Q: What does r²SCAN give for the (010) surface of orthorhombic Zn2AlO2N (space group Cmc2_1, #36) (terminated by AlN over Zn2O2)?
A: The surface energy is 1.53 J/m2.

Task: estimate the r²SCAN result for a random substitutional alloy of Bi1.5Ca0.5Ru2O7 (space group Fd-3m, #227).
Answer: formation energy -1.45 eV/atom